formula & case & functional & remark & core-level Al 2p3/2 binding-energy shift (relative to the substrate's own line) [eV] \\
\hline
clean (0001)-oriented α-Al₂O₃ surface & surface Al atom (bonded to 3 O, and to F of the adsorbate; 0.3 Å above the adsorbate-free surface's top heavy atom; Al-O 1.68 to 1.78 Å, Al-adsorbate F 1.89 Å) beside intact adsorbed SF4, adsorbate coverage of 0.73 per nm² & HSE06 ΔSCF on r2SCAN+rVV10 geometries & its lab check passed, but had no case like this; partly dissociated, with a bond stretched by over 18%; at best metastable, as a reacted form is lower & 0.85 \\